Calculated properties

Formula  Symmetry  System  Functional  Remark  Substitution energy [eV]
Cd4S2SeTe  P3m1  Au substituting for Cd (next to 1 S and 3 Se), 1 in 16  MACE-MPA-0+D3(BJ) (machine-learned potential)  -  1.68
trigonal TiSnS₃Se  P3m1, No. 156  Sb_Se, substitution level 1/4  PET-OMat-S+D3(BJ) (machine-learned potential)  -  1.78
CoNi3Si8  Pmmm  Cu substituting for Ni (site 2 of 2), 1 in 6  LDA  -  2.06
hexagonal WMoS₂Se₂  P6̄m2, No. 187  Sb_W, substitution level 1/4  PET-OMat-S (machine-learned potential)  doubtful: it includes the strain energy of another functional's geometry  4.69
trigonal YAgGe  P31m, No. 157  Ga_Ge (next to 3 Ag and 6 Y), substitution level 1/9  PBE  doubtful: it includes the strain energy of another functional's geometry  0.57
trigonal Ga₆AsN₅  P31m, No. 157  Si_Ga (site 2 of 3), substitution level 1/18  LDA  doubtful: it includes the strain energy of another functional's geometry  0.07
rhombohedral MgCd₂Zn₂S₅  R3m, No. 160  P_S (site 2 of 5), substitution level 1/20  PBE  -  3.10
cubic Ti₃Sb  -  Pb_Sb, substitution level 1/8  PBEsol  -  1.21
rhombohedral ordered LiMg₀.₇₅Cd₀.₂₅  R3̄m, No. 166  In_Mg (8-fold site), substitution level 1/12  LDA  -  -0.92
hexagonal NbW₃Se₈  P6̄m2, No. 187  S_Se (site 2 of 4), substitution level 1/24  r2SCAN  doubtful: it includes the strain energy of another functional's geometry  -0.42
AlB2-type tantalum diboride  P6/mmm, No. 191  Nb_Ta, +0.75% biaxial strain in the (0001) plane, 1/8 doping  PBE  -  -0.32
monoclinic Ti₅C₂N₃  C2/m, No. 12  O_C, substitution level 1/6  MACE-MPA-0 (machine-learned potential)  -  -3.53
In6TeSe3S2  -  P substituting for S in a sheet, 1 in 6  PBE+D4  doubtful: it includes the strain energy of another functional's geometry  2.13
CdI2-type nickel ditelluride  -  Mn_Ni, substitution level 1/9  PBEsol  doubtful  0.45
rhombohedral Sc₂InGaO₆  R3, No. 146  Al_Ga, substitution level 1/4  PBEsol  -  -2.81
corundum-type diindium trioxide  R3̄c, No. 167  Pb_In, substitution level 1/12  r2SCAN  -  2.53
hexagonal ordered Ge₁.₅Si₁.₅N₄  P6̄, No. 174  S_N (next to 3 Si), substitution level 1/16  SevenNet-l3i5 (machine-learned potential)  -  2.76
monoclinic ordered InP₀.₇₅As₀.₂₅  Pm, No. 6  Ge_P (site 3 of 3), substitution level 1/12  PBE  -  1.38
Ni4GeSi3  Pm  As substituting for Si (site 1 of 3), 1 in 12  LDA  doubtful: it includes the strain energy of another functional's geometry  0.79
TiHfO4  F-43m  Ag substituting for Hf, 1 in 4  PBEsol  -  13.58
trigonal Ga₅AlAs₆  P3m1, No. 156  Zn_Ga (site 2 of 5), substitution level 1/15  PET-OMat-S+D3(BJ) (machine-learned potential)  -  0.51
trigonal ordered HgS₀.₅Se₀.₅  P3m1, No. 156  Sb_Hg (next to 1 S and 3 Se), substitution level 1/16  r2SCAN  -  1.27
tetragonal Ca₂Au₂Pb  P4/mbm, No. 127  As_Pb, substitution level 1/6  revPBE+D3(BJ)  doubtful: it includes the strain energy of another functional's geometry  -0.14
hexagonal ZrTi₅  P6̄m2, No. 187  vanadium-on-Zr substitution, substitution level 1/4  PBEsol  -  0.44
HfTiSe4  P-3m1  Br substituting for Se (next to 3 Ti), 1 in 16  SevenNet-0 (machine-learned potential)  doubtful: it includes the strain energy of another functional's geometry  -0.48
orthorhombic copper aluminum selenide  Amm2, No. 38  Si_Al, substitution level 1/9  LDA  -  1.44
Ti2ReB2  P4/mbm  Cr substituting for Re, 1 in 6  r2SCAN+rVV10  doubtful: it includes the strain energy of another functional's geometry  1.21
triclinic K₅Te₃  P1̄, No. 2  Bi_Te (10-fold site), substitution level 1/12  PBE  doubtful  2.10
trigonal TiSnSe₄  P3m1, No. 156  Sb_Sn, substitution level 1/4  SevenNet-0+D3(BJ) (machine-learned potential)  -  0.57
rhombohedral GaBP₂  R3m, No. 160  Cd_Ga, substitution level 1/7  PET-MAD-S 1.6+D3(BJ) (machine-learned potential)  -  2.12
WC-type niobium(III) nitride  -  C_N, -0.5% biaxial strain in the (0001) plane, 1/27 doping  PW91  doubtful: it includes the strain energy of another functional's geometry  2.07
orthorhombic disilicon dinitride oxide  Cmc2₁, No. 36  Ga_Si, substitution level 1/12  PBEsol  -  4.21